Simulation summary

[r2SCAN meta-GGA] NdThCo4 (Pmmm): shear modulus = 32 GPa, Young's modulus = 87 GPa
[r2SCAN meta-GGA] stannite CuZn₂GaSe₄ (I-42m): bulk modulus = 67 GPa